First-principles data

- CuMoO4 (Cmcm), (110) surface, 14.4 Å film: HSE06 hybrid DFT ionization potential 6.21 eV
- SnSiO4 (Pc): SevenNet-0 (machine-learned potential) Θ_D (elastic) 281.0 K
- BaAgSbSe3 (P2_1/m): PET-OMat-S+D3(BJ) (machine-learned potential) ΔE_f -0.83 eV atom⁻¹
- Au4Ag (I4/mmm), neutral Au vacancy (next to 12 Au), 25-atom cell, Ag-rich: r2SCAN+SOC (remark: doubtful: it includes the strain energy of another functional's geometry) formation energy E_f 0.47 eV
- La8As2PNS3 (C2/m): PET-OMat-S (machine-learned potential) ΔE_f -1.66 eV atom⁻¹
- Ti5Sb3 (titanium antimonide), (101)-oriented slab, ~7 Å thick: DFT (PBEsol) work function 4.01 eV
- In3Ga2AsSb4 (Imm2), (1 0 0) surface, thickness t = 8.9 Å: HSE06 hybrid DFT (remark: doubtful: it includes the strain energy of another functional's geometry) E_surf 0.46 J/m²
- Sr-Ca-Au-Sn compound SrCaAu2Sn2 (P-3m1): PET-OMat-S (machine-learned potential) (remark: without LO-TO splitting) ω_max(Γ) 193 cm-1
- YIr4Ge6 (yttrium iridium germanide) (I-42m), neutral Ge vacancy defect (VGe) (site 1 of 2), supercell of 33 atoms: HSE06 hybrid DFT density of states within about 0.4 eV of the Fermi energy 0.145 states/eV per atom
- CsClF6 (R-3m): r2SCAN meta-GGA ΔE_f -1.30 eV atom⁻¹
- InGa3Te2S2 (Pm): r2SCAN+D3(BJ) isotropic shear modulus μ (Hill approximation) 16.63 GPa, Hill-averaged Young's modulus 41.71 GPa, mixing enthalpy with respect to R3m Ga2TeS and R3m In2TeS 45.81 meV atom⁻¹, Hill-averaged Poisson ratio 0.254
- Co2AlSi (cobalt aluminum silicide) (Fm-3m): DFT (PBEsol) total magnetic moment per atom 0.27 Bohr magnetons per atom
- MgZnSn2P4O16 (C2/m): DFT (PBEsol) CBM effective mass 0.48 m0
- HfTiAsP (P6_3mc), neutral As vacancy defect (VAs), supercell of 32 atoms: HSE06 hybrid DFT density of states within about 0.4 eV of the Fermi energy 0.327 states/eV per atom
- GeSi3C3Sn (C2), neutral Sn-on-Si antisite defect (SnSi) (next to 2 C), relative to the pure elements, supercell of 32 atoms: PBEsol+D3(BJ) (remark: doubtful: it includes the strain energy of another functional's geometry) formation energy E_f 1.84 eV
- Mn-Cu-Ga compound MnCuGa (P6_3/mmc), (11-20) surface, thickness t = 8.2 Å: DFT-LDA (remark: doubtful: it includes the strain energy of another functional's geometry) E_surf 1.91 J/m²
- Sc2Zn (I4/mmm): DFT (PBEsol) bulk elastic modulus 70 GPa
- Rh-Au-In compound RhAuIn4, (101)-oriented slab, approx. thickness: 7 Å, orientation: {111} (parent cubic basis), substitution: Tl for outermost In: HISS+SOC (remark: doubtful) density of states within about 0.2 eV of the Fermi energy 0.412 states/eV per atom
- NaAlP2S6 (Fdd2), neutral Al vacancy, 40-atom cell: B3PW91 computed largest spacing between adjacent energy levels near the Fermi level 1.853 eV, computed ε(lowest unoccupied) − ε(highest occupied) 1.292 eV, total spin moment m_s of the cell 1 μ_B, maximum local spin moment 0.202 μ_B
- FrCuO2 (francium copper oxide) (Cmcm), (1 0 0) surface, thickness t = 11.0 Å: HSE06 hybrid DFT computed electronic band gap 2.90 eV
- Mg-Pt compound MgPt8 (I4/mmm), Ni substitutional on Pt (NiPt) (next to 1 Mg and 11 Pt), 1 out of 24: HSE06 hybrid DFT (remark: doubtful: it includes the strain energy of another functional's geometry) substitution energy E_sub 0.47 eV
- Zn3Mo2O9 (zinc molybdenum oxide) (P2_1/m), S substitutional on O (SO) (site 5 of 7), 1 out of 36: DFT (PBEsol) substitution energy E_sub 2.56 eV
- NiTe (nickel(II) telluride) (R3m), (11-20) surface, thickness t = 15.5 Å: HSE06 hybrid DFT density of states within about 0.2 eV of the Fermi energy 0.235 states/eV per atom
- Y-Zn-Al compound Y2ZnAl (Fm-3m), Ag substitutional on Zn (AgZn), 1 out of 8: HSE06 hybrid DFT density of states within about 0.4 eV of the Fermi energy 0.486 states/eV per atom